At the rev-vdW-DF2//r²SCAN+rVV10 level, the etch step (*O)SiF3 + HCl(g) + H2O(g) → *OH + H2O(g) + SiClF3(g) (HCl breaking the last Si-O back bond, with H2O as the proton's relay; once the site has reacted with 2 HF) on α-cristobalite SiO2(101) with 4.9 single silanols per nm² (1.63 nm² cell) (remark: r2SCAN+rVV10 missed its lab check on barriers; a higher saddle may lie on the way; the saddle covers only a later part of the step; the saddle covers only part of the step; the saddle may be that of another motion) shows a ΔE‡_rev (adsorbed products → TS) of 0.33 eV.
According to ωB97M-V//r²SCAN+rVV10 with a CCSD(T) cluster correction, the etch step (*N)2(*NH)SiF + HF(g) + H2O(g) → (*N)(*NH)SiF2 + *NH + H2O(g) (HF breaking the Si-N back bond (to *N), with H2O as the proton's relay) on β-Si3N4 (0001) slab with 6.0 surface NH2 and 6.0 surface NH per square nanometer (1.50 nm² cell) (remark: r2SCAN+rVV10 missed its lab check on barriers; a barrierless path may exist; a higher saddle may lie on the way; the saddle covers only a later part of the step; the saddle covers only part of the step) has a barrier for the reverse step, starting from the adsorbed products of 0.43 eV.
At the rev-vdW-DF2//r²SCAN+rVV10 level, the reaction SiCl4 → SiCl3* + Cl* (dissociative adsorption) on uncovered Co(0001) surface (0.84 nm² cell) (remark: r2SCAN+rVV10 missed its lab check on barriers; other bonds change too) shows a reverse activation energy of 2.06 eV.
At the RPBE//r²SCAN+rVV10 level, the etch step *GaCl + Cl2(g) → *GaCl-Cl + Cl (on 1 P), where Cl is shared with Ga (Cl2 splitting its Cl-Cl bond; once the site has reacted with 1 Cl2) on (110) face of GaP with no preadsorbed species (1.25 nm² cell) (remark: not checked against measurements; a barrierless path may exist; a higher saddle may lie on the way; a lower path may exist; the molecule first splits at other atoms; the saddle covers only a later part of the step; the saddle covers only part of the step) shows a reverse activation energy of 0.15 eV.
At the DFT-r2SCAN level, an unsaturated Ge bond with Ge_2Si back-bonds near the SiO2/Si0.25Ge0.75(001) interface, Si0.25Ge0.75 being strain-free (0.5 Å into the Si0.25Ge0.75 from interface 2, total charge 0, reaction: Ge• + HCl → Ge-Cl + H) (remark: one path at one site in one model; the released atom ends up bonded, not free; more than one step, with one saddle converged; not checked against measurements) shows a reverse activation energy of 0.99 eV.
According to DFT-HSE06, Ge DB with Ge_2O backbonding near the HfO2/Ge(001) interface (0.4 Å into the Ge from interface 2, the lower (001) face of Ge against HfO2, total charge -1, reaction: Ge-H + H in a bond of the channel → bare Ge + H2) (remark: one path at one site in one model; the bonds that change differ from those named; may include a change elsewhere in the stack; the products have a lower arrangement; not checked against measurements) has a reverse activation energy of 1.39 eV.
According to HISS, an N vacancy in the near-interface region of Si3N4 on polar-face Al0.25Ga0.75N (1.4 Å into the amorphous Si3N4 from interface 2, the N face, (000-1), of Al0.25Ga0.75N against Si3N4, total charge +1, reaction: the N vacancy + H2 → 2 H on its cations) (remark: one path at one site in one model; the bonds that change differ from those named; not checked against measurements) has a reverse activation energy of 1.39 eV.
According to DFT-HSE06, a Si dangling bond (backed by three Si, a model of the Pb1 centre) near the interface of SiO2/Si(001) (model 2) (1.1 Å into the Si from interface 2, total charge +1, reaction: Si-H → H in one of that atom's back bonds) (remark: one path at one site in one model; this method missed its lab check) has a reverse activation energy of 0.41 eV.